Simulation summary

With DFT-r2SCAN, we obtain for cubic K<sub>2</sub>TaBr<sub>6</sub> (Fm-3m) (in the K<sub>2</sub>TaCl<sub>6</sub> lattice) a DOS within ~0.2 eV of E<sub>F</sub> of 0.686 states/eV per atom.